First-principles data

r²SCAN molecular dynamics gives the recoil ejection of OH from the surface of rearranged form of amorphous HfO2 with F, then modified (added HF: 3.3 per nm²) (kick along the outward normal to the group OH as a whole, which has 3 O-Hf bonds to the surface and whose O lies 3.07 Å below the highest atom, 1.19 nm² cell at 0 K, one trajectory after a recoil of 8.114 eV) (remark: a learned potential made the glass) a normal component of the OH kinetic energy after 5.74 fs of 7.02 eV, a normal component of the OH kinetic energy after 12.19 fs of 4.86 eV, a normal component of the OH kinetic energy after 18.68 fs of 3.18 eV, a normal component of the OH kinetic energy after 29.12 fs of 1.67 eV, a normal component of the OH kinetic energy after 42.58 fs of 0.97 eV and a normal component of the OH kinetic energy after 58.92 fs of 0.72 eV.